Simulation summary

We ran r²SCAN+rVV10 on a single Sb adatom on monolayer 1T-ZrS2 (remark: this method missed its lab check on barriers; may depend on the cell and k-mesh) and found that its ΔE$_{hop}$, easy direction is 0.276 eV.